Calculated properties

r2SCAN+D3(BJ)-ATM gives a C substitutional on O (4-fold site) in orthorhombic MgVO<sub>3</sub> [Cmcm, orthorhombic] (sublattice concentration 1/18) a total spin moment m<sub>s</sub> of the cell of 4 μ_B and a largest local magnetic moment (spin contribution) of 0.788 μ_B. r2SCAN+rVV10 predicts that a neutral N-site vacancy (site 7 of 8) in trigonal Sc<sub>4</sub>InGa<sub>3</sub>N<sub>8</sub> [P3m1, trigonal] (calculated in a cell of 48 atoms) (remark: doubtful: the moment doesn't fit the electron count, so bands are partly filled on this k-mesh) has a total spin moment m<sub>s</sub> of the cell of 0.875 μ_B and a largest local magnetic moment (spin contribution) of 0.061 μ_B. LDA predicts that neutral antisite Hg on the Se sublattice (site 3 of 4) in rhombohedral HgZn<sub>5</sub>Se<sub>6</sub> [R3, rhombohedral] (calculated in a cell of 24 atoms) has a total spin moment m<sub>s</sub> of the cell of 0.000 μ_B and a largest local magnetic moment (spin contribution) of 0.000 μ_B. PBEsol+D3(BJ) predicts that a neutral Ga vacancy (site 5 of 6) in InGa6As7 [Cm] (42-atom cell) (remark: doubtful: the moment doesn't fit the electron count, so bands are partly filled on this k-mesh) has a total spin moment m<sub>s</sub> of the cell of 0.730 μ_B and a largest local magnetic moment (spin contribution) of 0.191 μ_B. PBEsol gives a Mo substitutional on In in hexagonal YInO<sub>3</sub> [P6<sub>3</sub>cm, hexagonal] (sublattice concentration 1/6) a total spin moment m<sub>s</sub> of the cell of 0.927 μ_B. TM gives a Zr substitutional on Sc in tetragonal Cs<sub>2</sub>ScCl<sub>5</sub> [P4/mmm, tetragonal] (sublattice concentration 1/4) a total spin moment m<sub>s</sub> of the cell of 1 μ_B and a largest local magnetic moment (spin contribution) of 0.560 μ_B. optPBE-vdW gives a P substitutional on Te in triclinic Ag<sub>2</sub>ZnSnS<sub>3</sub>Te [P1, triclinic] (sublattice concentration 1/4) (remark: doubtful: the moment doesn't fit the electron count, so bands are partly filled on this k-mesh) a total spin moment m<sub>s</sub> of the cell of 0.787 μ_B and a largest local magnetic moment (spin contribution) of 0.134 μ_B. r²SCAN predicts that a Fe substitutional on Al in hexagonal BaAl<sub>2</sub>O<sub>4</sub> [P6<sub>3</sub>22, hexagonal] (dopant: Fe, 8.33%) has a total spin moment m<sub>s</sub> of the cell of 4.999 μ_B and a largest local magnetic moment (spin contribution) of 3.989 μ_B. PBEsol gives an Ag substitutional on Pt in tetragonal K<sub>3</sub>PtH<sub>5</sub> [P4/mbm, tetragonal] (sublattice concentration 1/4) a total spin moment m<sub>s</sub> of the cell of 1 μ_B and a largest local magnetic moment (spin contribution) of 0.205 μ_B. PBEsol gives a Bi substitutional on Ca in monoclinic Ca<sub>2</sub>Nb<sub>2</sub>O<sub>7</sub> [C2/m, monoclinic] (sublattice concentration 1/6) a total spin moment m<sub>s</sub> of the cell of 1 μ_B. SCAN+rVV10 gives a Br substitutional on Ge in half-Heusler TiPtGe (sublattice concentration 1/8) (remark: doubtful) a total spin moment m<sub>s</sub> of the cell of 0.499 μ_B and a largest local magnetic moment (spin contribution) of 0.055 μ_B. r2SCAN+rVV10 gives a neutral Mn-on-As antisite (site 2 of 2) in MnHfAs2O8 [I-4m2] (36-atom cell) (remark: not the ground state) a total spin moment m<sub>s</sub> of the cell of 17 μ_B and a largest local magnetic moment (spin contribution) of 4.420 μ_B. r²SCAN predicts that a neutral Y-site vacancy (site 3 of 3) in monoclinic Y<sub>2</sub>Se<sub>3</sub> [C2/m, monoclinic] (calculated in a cell of 30 atoms) has a total spin moment m<sub>s</sub> of the cell of 1 μ_B and a largest local magnetic moment (spin contribution) of 0.496 μ_B. MS-PBEl predicts that Cd substituting for Li in K5LiSb2 [R-3m] (1 in 4) (remark: doubtful: the moment doesn't fit the electron count, so bands are partly filled on this k-mesh) has a total spin moment m<sub>s</sub> of the cell of 0.750 μ_B and a largest local magnetic moment (spin contribution) of 0.038 μ_B. PBEsol predicts that neutral antisite Sn on the Cd sublattice in orthorhombic K<sub>2</sub>CdSn [Cmcm, orthorhombic] (calculated in a cell of 32 atoms) (remark: doubtful: the moment doesn't fit the electron count, so bands are partly filled on this k-mesh) has a total spin moment m<sub>s</sub> of the cell of 1.142 μ_B and a largest local magnetic moment (spin contribution) of 0.147 μ_B. LDA predicts that a neutral Hf-site vacancy in cubic HfMn<sub>4</sub>Al [F-43m, cubic] (calculated in a cell of 24 atoms) (remark: doubtful) has a total spin moment m<sub>s</sub> of the cell of 2.31 μ_B. r²SCAN predicts that a neutral Si-site vacancy in tetragonal Tl<sub>2</sub>MnSiSe<sub>4</sub> [I-42m, tetragonal] (calculated in a cell of 32 atoms) (remark: not the ground state) has a total spin moment m<sub>s</sub> of the cell of 16 μ_B and a largest local magnetic moment (spin contribution) of 4.314 μ_B. r²SCAN gives a neutral O-site vacancy (3-fold site) in hexagonal RbAmCO<sub>5</sub> [P6<sub>3</sub>/mmc, hexagonal] (calculated in a cell of 48 atoms) a total spin moment m<sub>s</sub> of the cell of 24 μ_B and a largest local magnetic moment (spin contribution) of 4.497 μ_B. r2SCAN+D3(BJ) gives neutral Li at an interstitial site in trigonal TlGeSbBr<sub>6</sub> [P312, trigonal] (calculated in a cell of 27 atoms) a total spin moment m<sub>s</sub> of the cell of 1 μ_B and a largest local magnetic moment (spin contribution) of 0.128 μ_B. PBEsol gives a neutral rhodium vacancy in YRhF₆ [R3̄] (periodic cell with 32 atoms) a total spin moment m<sub>s</sub> of the cell of 3 μ_B and a largest local magnetic moment (spin contribution) of 0.507 μ_B. r²SCAN gives the neutral Mg self-interstitial in monoclinic Mg<sub>3</sub>Cd<sub>3</sub>S<sub>4</sub>Te<sub>2</sub> [Cm, monoclinic] (calculated in a cell of 36 atoms) a total spin moment m<sub>s</sub> of the cell of 0.000 μ_B and a largest local magnetic moment (spin contribution) of 0.000 μ_B. r²SCAN predicts that Cl substituting for Te (next to 3 As and 3 Sn) in Sn2As2Te5 [P-3m1] (1 in 20) (remark: doubtful: the moment doesn't fit the electron count, so bands are partly filled on this k-mesh) has a total spin moment m<sub>s</sub> of the cell of 0.665 μ_B and a largest local magnetic moment (spin contribution) of 0.054 μ_B. HSE06 gives a P substitutional on Se (next to 4 In) in rhombohedral MgMnIn<sub>4</sub>Se<sub>8</sub> [R3m, rhombohedral] (sublattice concentration 1/16) (remark: not the ground state) a total spin moment m<sub>s</sub> of the cell of 9 μ_B and a largest local magnetic moment (spin contribution) of 4.485 μ_B. LDA gives a neutral Al-site vacancy in cubic BaMnAl<sub>3</sub> [Pm-3m, cubic] (calculated in a cell of 40 atoms) (remark: doubtful) a total spin moment m<sub>s</sub> of the cell of 0.886 μ_B and a largest local magnetic moment (spin contribution) of 0.467 μ_B. PBEsol predicts that the neutral Ca self-interstitial in rhombohedral CaIn<sub>2</sub>TiO<sub>6</sub> [R3, rhombohedral] (calculated in a cell of 40 atoms) (remark: doubtful: the moment doesn't fit the electron count, so bands are partly filled on this k-mesh) has a total spin moment m<sub>s</sub> of the cell of 1.481 μ_B and a largest local magnetic moment (spin contribution) of 0.452 μ_B. LDA predicts that a Si substitutional on P in orthorhombic RbKAuP [Ama2, orthorhombic] (sublattice concentration 1/8) has a total spin moment m<sub>s</sub> of the cell of 0.997 μ_B and a largest local magnetic moment (spin contribution) of 0.403 μ_B. PBEsol gives a neutral H-site vacancy in trigonal Cs<sub>3</sub>H<sub>2</sub>Br [P-3m1, trigonal] (calculated in a cell of 24 atoms) a total spin moment m<sub>s</sub> of the cell of 1.001 μ_B and a largest local magnetic moment (spin contribution) of 0.015 μ_B. r2SCAN+rVV10 predicts that the neutral B self-interstitial in rhombohedral BN (calculated in a cell of 64 atoms) has a total spin moment m<sub>s</sub> of the cell of 1 μ_B and a largest local magnetic moment (spin contribution) of 0.183 μ_B. PBEsol gives Br substituting for Se in HfZr2S4Se2 [P-3m1] (1 in 8) (remark: doubtful) a total spin moment m<sub>s</sub> of the cell of 0.005 μ_B and a largest local magnetic moment (spin contribution) of 0.001 μ_B. HSE06 gives a Fe substitutional on Cd in cubic CdSe [Fm-3m, cubic] (sublattice concentration 1/16) a total spin moment m<sub>s</sub> of the cell of 4.811 μ_B and a largest local magnetic moment (spin contribution) of 3.832 μ_B. r²SCAN gives an As substitutional on Se (site 2 of 2) in orthorhombic Ca<sub>2</sub>MgSe<sub>3</sub> [Immm, orthorhombic] (sublattice concentration 1/15) a total spin moment m<sub>s</sub> of the cell of 1 μ_B and a largest local magnetic moment (spin contribution) of 0.448 μ_B. LDA+U gives a Lu substitutional on La in rhombohedral LiLa<sub>2</sub>FeO<sub>6</sub> [R-3, rhombohedral] (dopant: Lu, 12.5%) (remark: not the ground state) a total spin moment m<sub>s</sub> of the cell of 11.99 μ_B and a largest local magnetic moment (spin contribution) of 2.735 μ_B.